Calculations on magnesium zinc cadmium oxide (MgZnCd₄O₆) (Cm, #8) with DFT (PBEsol) yield a ΔH_mix relative to MgZn₅O₆ (P31m) and MgCd₅O₆ (P31m) of -4.145 meV atom⁻¹.

With DFT-LDA, we obtain for the (010) surface of gallium aluminum arsenide (GaAlAs₂) (Cm, #8) (film thickness 10.1 Å) an E_vac − E_CBM of 4.4 eV.

With DFT (PBEsol), we obtain for cobalt platinum silicide (CoPtSi₄) (R3̄m, #166) an electronic density of states near the Fermi level (within about 0.2 eV) of 0.195 states/eV per atom.

Calculations on RuCo₂ intermetallic (C2/m, #12) with DFT (PBEsol) yield a formation energy per atom of 0.1 eV per atom.